Calculated properties

Q: What does vdW-DF-cx give for AuAgPt8 (P2/m, #10) (remark: doubtful: it includes the strain energy of another functional's geometry)?
A: The energy of mixing from Pt4Ag and Pt4Au in the R-3m structure is -5.994 meV/atom.